FePaTcO6 [P-31c] by r2SCAN+U → net magnetization 0.22 μB/atom
haydeeite (Cu3Mg(OH)6Cl2) by r2SCAN+rVV10 → net magnetization 0.17 μB/atom
ScTa2Co9 [No. 166] by DFT (r2SCAN) → net magnetization 1.16 μB/atom
Ni5CrO4(BO3)2 [No. 26] by r2SCAN+U → net magnetization 0.22 μB/atom
Ti2FeIr2CuAl2 [No. 115] by DFT (r2SCAN) → net magnetization 0.00 μB/atom
Cs2Zn3RhF12 [No. 166] by DFT (r2SCAN) → net magnetization 0.05 μB/atom
Sc2AgSn [No. 225] by DFT (r2SCAN) → net magnetization 0.28 μB/atom
VPt9Ga2 [No. 123] by DFT (r2SCAN) → net magnetization 0.08 μB/atom
CsCrSn2Br8 [No. 2] by r2SCAN+U+rVV10 → net magnetization 0.00 μB/atom
ScHfWO6 [P42nm] by r2SCAN+U → net magnetization 0.00 μB/atom
Li6Pu2O7 [No. 2] by r2SCAN+U → net magnetization 0.00 μB/atom
Fe2Sc2O7 [No. 227] by r2SCAN+U → net magnetization 0.73 μB/atom